Simulation summary

At the SevenNet-l3i5 (machine-learned potential) level, NiAsS [Pmn21, No. 31] shows a G_VRH of 32.85 GPa, an isotropic Young's modulus in the Voigt–Reuss–Hill (VRH) scheme of 88.50 GPa, a Poisson's ratio (Voigt–Reuss–Hill average) of 0.347, a polycrystalline P-wave velocity of 4.936 km s⁻¹, a polycrystalline shear wave velocity of 2.389 km s⁻¹ and a Debye temperature ΘD from the average sound velocity of 317.7 K.

At the PET-OMat-S (machine-learned potential) level, Cd2AlPN4 [Pmn21] shows a G_VRH of 72.02 GPa, an isotropic Young's modulus in the Voigt–Reuss–Hill (VRH) scheme of 186.9 GPa, a Poisson's ratio (Voigt–Reuss–Hill average) of 0.298, a polycrystalline P-wave velocity of 6.640 km s⁻¹, a polycrystalline shear wave velocity of 3.564 km s⁻¹ and a Debye temperature ΘD from the average sound velocity of 511.9 K.

At the PET-OMAD-S (machine-learned potential) level, NbW [Fd-3m] shows a G_VRH of 66.99 GPa, an isotropic Young's modulus in the Voigt–Reuss–Hill (VRH) scheme of 182.3 GPa, a single-crystal elastic constant C11 of 317.3 GPa, a single-crystal elastic constant C12 of 167.7 GPa, a single-crystal elastic constant C44 of 62.24 GPa and a Poisson's ratio (Voigt–Reuss–Hill average) of 0.360.

At the DFT-PBEsol level, SrMoO4 [Cmcm, No. 63] shows a G_VRH of 17.86 GPa, an isotropic Young's modulus in the Voigt–Reuss–Hill (VRH) scheme of 47.53 GPa, a Poisson's ratio (Voigt–Reuss–Hill average) of 0.330, a polycrystalline P-wave velocity of 4.101 km s⁻¹ and a polycrystalline shear wave velocity of 2.064 km s⁻¹. In experiments on SrMoO4 (I41/a), the shear modulus is 36.37 GPa (298 K, Hill average from single-crystal elastic constants, ultrasonic pulse), the Young's modulus is 87 GPa, the Poisson's ratio is 0.3, the longitudinal speed of sound is 5.079 km/s (Hill average from single-crystal elastic constants, ultrasonic pulse) and the transverse speed of sound is 2.712 km/s (Hill average from single-crystal elastic constants, ultrasonic pulse).

According to DFT-PBEsol, CsMgBr3 [P63/mmc, No. 194] has a G_VRH of 5.31 GPa, an isotropic Young's modulus in the Voigt–Reuss–Hill (VRH) scheme of 14.20 GPa, a single-crystal elastic constant C11 of 26.87 GPa, a single-crystal elastic constant C12 of 9.04 GPa and a single-crystal elastic constant C13 of 4.18 GPa.

At the PET-MAD-S 1.6 (machine-learned potential) level, TaRh [P4/mmm, No. 123] shows a G_VRH of 62.91 GPa, an isotropic Young's modulus in the Voigt–Reuss–Hill (VRH) scheme of 171.9 GPa, a single-crystal elastic constant C11 of 359.0 GPa, a single-crystal elastic constant C12 of 129.0 GPa, a single-crystal elastic constant C13 of 153.7 GPa and a single-crystal elastic constant C33 of 339.9 GPa.

According to PET-MAD-S 1.6 (machine-learned potential), Rb2PdF3Cl [Amm2, No. 38] has a G_VRH of 10.14 GPa, an isotropic Young's modulus in the Voigt–Reuss–Hill (VRH) scheme of 26.23 GPa, a Poisson's ratio (Voigt–Reuss–Hill average) of 0.293, a polycrystalline P-wave velocity of 2.963 km s⁻¹, a polycrystalline shear wave velocity of 1.602 km s⁻¹ and a Debye temperature ΘD from the average sound velocity of 189.4 K.

According to PET-MAD-S 1.6 (machine-learned potential), MgCd4S2Te3 [R3m, No. 160] has a G_VRH of 13.98 GPa, an isotropic Young's modulus in the Voigt–Reuss–Hill (VRH) scheme of 37.88 GPa, a single-crystal elastic constant C11 of 65.64 GPa, a single-crystal elastic constant C12 of 31.51 GPa, a single-crystal elastic constant C13 of 31.08 GPa and a single-crystal elastic constant C33 of 72.22 GPa.

According to rVV10, LuGaTe3 [Cmc21] has a G_VRH of 13.09 GPa, an isotropic Young's modulus in the Voigt–Reuss–Hill (VRH) scheme of 33.92 GPa and a Poisson's ratio (Voigt–Reuss–Hill average) of 0.295.

At the DFT-PBEsol level, ScCu2GaO4 [P-3m1, No. 164] shows a G_VRH of 50.18 GPa, an isotropic Young's modulus in the Voigt–Reuss–Hill (VRH) scheme of 135.8 GPa, a single-crystal elastic constant C11 of 215.7 GPa, a single-crystal elastic constant C12 of 80.68 GPa and a single-crystal elastic constant C13 of 109.0 GPa.

At the SevenNet-l3i5 (machine-learned potential) level, TiPt4 [I4/m, No. 87] shows a G_VRH of 66.70 GPa, an isotropic Young's modulus in the Voigt–Reuss–Hill (VRH) scheme of 182.6 GPa, a single-crystal elastic constant C11 of 304.0 GPa, a single-crystal elastic constant C12 of 182.8 GPa, a single-crystal elastic constant C13 of 205.0 GPa and a single-crystal elastic constant C33 of 287.5 GPa.

At the DFT-PBEsol level, CaSn3Se4 [Pm-3m] shows a G_VRH of 28.77 GPa, an isotropic Young's modulus in the Voigt–Reuss–Hill (VRH) scheme of 73.73 GPa, a largest normal-mode wavenumber at the simulation cell's Brillouin-zone center of 178.2 1/cm, a Poisson's ratio (Voigt–Reuss–Hill average) of 0.281, a polycrystalline P-wave velocity of 4.088 km s⁻¹ and a polycrystalline shear wave velocity of 2.254 km s⁻¹.

At the PET-OMat-S (machine-learned potential) level, CsLuSTe [R3m, No. 160] shows a G_VRH of 20.85 GPa, an isotropic Young's modulus in the Voigt–Reuss–Hill (VRH) scheme of 51.99 GPa, a single-crystal elastic constant C11 of 62.93 GPa, a single-crystal elastic constant C12 of 18.50 GPa, a single-crystal elastic constant C13 of 19.09 GPa and a single-crystal elastic constant C33 of 68.93 GPa.

According to DFT-PBEsol, TaAs2 [C2/m, No. 12] has a G_VRH of 104.0 GPa, an isotropic Young's modulus in the Voigt–Reuss–Hill (VRH) scheme of 252.5 GPa, a Poisson's ratio (Voigt–Reuss–Hill average) of 0.214, a polycrystalline P-wave velocity of 5.254 km s⁻¹, a polycrystalline shear wave velocity of 3.171 km s⁻¹ and a Debye temperature ΘD from the average sound velocity of 400.5 K.

At the hybrid DFT (HSE06) level, Ba2FeO2F2 [I4/mmm, No. 139] shows a G_VRH of 37.84 GPa, an isotropic Young's modulus in the Voigt–Reuss–Hill (VRH) scheme of 98.87 GPa, a single-crystal elastic constant C11 of 129.4 GPa, a single-crystal elastic constant C12 of 88.82 GPa, a single-crystal elastic constant C13 of 50.45 GPa and a single-crystal elastic constant C33 of 132.9 GPa.

According to PET-OMAD-S (machine-learned potential), SrCa2Au3 [P4/mmm, No. 123] has a G_VRH of 21.79 GPa, an isotropic Young's modulus in the Voigt–Reuss–Hill (VRH) scheme of 57.13 GPa, a single-crystal elastic constant C11 of 74.62 GPa, a single-crystal elastic constant C12 of 37.52 GPa, a single-crystal elastic constant C13 of 38.49 GPa and a single-crystal elastic constant C33 of 75.56 GPa.

According to DFT-PBEsol, MgZnGeSe4 [I-4, No. 82] has a G_VRH of 15.19 GPa, an isotropic Young's modulus in the Voigt–Reuss–Hill (VRH) scheme of 39.49 GPa, a single-crystal elastic constant C11 of 49.41 GPa, a single-crystal elastic constant C12 of 18.02 GPa and a single-crystal elastic constant C13 of 29.92 GPa.

At the SevenNet-l3i5 (machine-learned potential) level, Lu4CS2 [Cmmm, No. 65] shows a G_VRH of 35.15 GPa, an isotropic Young's modulus in the Voigt–Reuss–Hill (VRH) scheme of 88.09 GPa, a Poisson's ratio (Voigt–Reuss–Hill average) of 0.253, a polycrystalline P-wave velocity of 3.513 km s⁻¹, a polycrystalline shear wave velocity of 2.020 km s⁻¹ and a Debye temperature ΘD from the average sound velocity of 240.7 K.

According to HISS, ZnCdGa4O8 [C2/m, No. 12] has a G_VRH of 88.27 GPa, an isotropic Young's modulus in the Voigt–Reuss–Hill (VRH) scheme of 232.5 GPa, a largest normal-mode wavenumber at the simulation cell's Brillouin-zone center of 745.2 1/cm, a mixing enthalpy with respect to Imma ZnGa2O4 and Imma CdGa2O4 of 12.30 meV per atom, a Poisson's ratio (Voigt–Reuss–Hill average) of 0.317 and a polycrystalline P-wave velocity of 7.102 km s⁻¹.

At the PET-OMat-S (machine-learned potential) level, W5Cr [P4/mmm, No. 123] shows a G_VRH of 128.3 GPa, an isotropic Young's modulus in the Voigt–Reuss–Hill (VRH) scheme of 334.1 GPa, a single-crystal elastic constant C11 of 470.2 GPa, a single-crystal elastic constant C12 of 183.4 GPa, a single-crystal elastic constant C13 of 188.8 GPa and a single-crystal elastic constant C33 of 475.1 GPa.

According to SevenNet-l3i5 (machine-learned potential), MgSm3Y2 [P4/mmm, No. 123] has a G_VRH of 13.43 GPa, an isotropic Young's modulus in the Voigt–Reuss–Hill (VRH) scheme of 36.30 GPa, a single-crystal elastic constant C11 of 53.50 GPa, a single-crystal elastic constant C12 of 28.99 GPa, a single-crystal elastic constant C13 of 37.62 GPa and a single-crystal elastic constant C33 of 51.84 GPa.

At the DFT-PBEsol level, Al6AsN5 [P31m, No. 157] shows a G_VRH of 93.42 GPa, an isotropic Young's modulus in the Voigt–Reuss–Hill (VRH) scheme of 236.2 GPa, a largest normal-mode wavenumber at the simulation cell's Brillouin-zone center of 715.4 1/cm, a mixing enthalpy with respect to P63mc AlN and P63mc AlAs of 155.1 meV per atom, a Poisson's ratio (Voigt–Reuss–Hill average) of 0.264 and a polycrystalline P-wave velocity of 9.055 km s⁻¹.

At the DFT (r2SCAN) level, CaMgSn [P4/nmm] shows a G_VRH of 31.47 GPa, an isotropic Young's modulus in the Voigt–Reuss–Hill (VRH) scheme of 76.01 GPa, a single-crystal elastic constant C11 of 93.65 GPa, a single-crystal elastic constant C12 of 10.33 GPa, a single-crystal elastic constant C13 of 25.54 GPa and a single-crystal elastic constant C33 of 79.60 GPa.

According to PET-OMAD-S (machine-learned potential), WMo2 [Fmmm] has a G_VRH of 102.3 GPa, an isotropic Young's modulus in the Voigt–Reuss–Hill (VRH) scheme of 272.6 GPa, a Poisson's ratio (Voigt–Reuss–Hill average) of 0.333, a polycrystalline P-wave velocity of 5.508 km s⁻¹, a polycrystalline shear wave velocity of 2.758 km s⁻¹ and a Debye temperature ΘD from the average sound velocity of 369.7 K.

According to MACE-MPA-0 (machine-learned potential), Hf3ZrO2S2 [P3m1] has a G_VRH of 58.87 GPa, an isotropic Young's modulus in the Voigt–Reuss–Hill (VRH) scheme of 159.3 GPa, a single-crystal elastic constant C11 of 260.7 GPa, a single-crystal elastic constant C12 of 138.6 GPa, a single-crystal elastic constant C13 of 153.4 GPa and a single-crystal elastic constant C33 of 214.8 GPa.

According to SevenNet-l3i5 (machine-learned potential), Cs2PdCuCl6 [I4/mmm, No. 139] (remark: doubtful: the cell is unstable against strain in DFT) has a G_VRH of 7.26 GPa, an isotropic Young's modulus in the Voigt–Reuss–Hill (VRH) scheme of 18.80 GPa, a single-crystal elastic constant C11 of 27.01 GPa, a single-crystal elastic constant C12 of 9.93 GPa, a single-crystal elastic constant C13 of 10.80 GPa and a single-crystal elastic constant C33 of 20.59 GPa.

At the rVV10 level, SnBiSe3 [R-3, No. 148] shows a G_VRH of 13.95 GPa, an isotropic Young's modulus in the Voigt–Reuss–Hill (VRH) scheme of 36.36 GPa, a single-crystal elastic constant C11 of 66.17 GPa, a single-crystal elastic constant C12 of 23.41 GPa, a single-crystal elastic constant C13 of 18.80 GPa and a single-crystal elastic constant C33 of 36.41 GPa.

According to DFT-PBEsol, PbNbP2O8 [C2/m] has a G_VRH of 35.08 GPa, an isotropic Young's modulus in the Voigt–Reuss–Hill (VRH) scheme of 89.93 GPa, a Poisson's ratio (Voigt–Reuss–Hill average) of 0.282, a polycrystalline P-wave velocity of 4.841 km s⁻¹, a polycrystalline shear wave velocity of 2.669 km s⁻¹ and a Debye temperature ΘD from the average sound velocity of 369.4 K.

At the PET-MAD-S 1.6 (machine-learned potential) level, InB4PSb4 [I-4, No. 82] shows a G_VRH of 64.47 GPa, an isotropic Young's modulus in the Voigt–Reuss–Hill (VRH) scheme of 156.4 GPa, a single-crystal elastic constant C11 of 160.2 GPa, a single-crystal elastic constant C12 of 50.10 GPa, a single-crystal elastic constant C13 of 58.03 GPa and a single-crystal elastic constant C33 of 164.1 GPa.

At the MACE-MPA-0 (machine-learned potential) level, Gd3ZrO [P-4m2, No. 115] shows a G_VRH of 44.82 GPa, an isotropic Young's modulus in the Voigt–Reuss–Hill (VRH) scheme of 114.0 GPa, a Poisson's ratio (Voigt–Reuss–Hill average) of 0.271, a polycrystalline P-wave velocity of 4.159 km s⁻¹, a polycrystalline shear wave velocity of 2.330 km s⁻¹ and a Debye temperature ΘD from the average sound velocity of 270.4 K.

At the DFT (r2SCAN) level, SiGe [P-6m2, No. 187] shows a G_VRH of 63.48 GPa, an isotropic Young's modulus in the Voigt–Reuss–Hill (VRH) scheme of 152.6 GPa, an energy relative to zinc blende of 10.60 meV per atom, a Poisson's ratio (Voigt–Reuss–Hill average) of 0.202 and a theoretical Vickers hardness (Hv, empirical model) of 9.586 GPa.

At the EAM (force field) level, TiCo2Pt [P4/mmm] (remark: doubtful: it relaxed to a cell whose proportions differ from the given one's by over 8%) shows a G_VRH of 61.80 GPa, an isotropic Young's modulus in the Voigt–Reuss–Hill (VRH) scheme of 167.6 GPa, a single-crystal elastic constant C11 of 257.1 GPa, a single-crystal elastic constant C12 of 165.2 GPa, a single-crystal elastic constant C13 of 174.9 GPa and a single-crystal elastic constant C33 of 211.0 GPa.